Computed values

| compound | theory | activation barrier from the separately adsorbed reactants [eV] |
|---|---|---|
| the reaction Ru(CH2CHCHCH2)* + O* → Ru(CH2CHCHCH)* + OH* on Ru(0001) | RPBE//rev-vdW-DF2 | 1.51 |